DFT results

compound; space group; functional; shear modulus [GPa]; Young's modulus [GPa]
CaCuAs; P63/mmc; r²SCAN; 50; 121
Hf4NiRh; F-43m; r²SCAN; 36; 100